r2SCAN+U+rVV10 gives monoclinic copper oxide (Cu₁₃O₇) (C2/m) a largest local moment of 0.59 μB, a magnetisation μ0M of 0.00 T and an energy of the lowest non-ferromagnetic order relative to the ferromagnetic state of -9 meV per magnetic atom.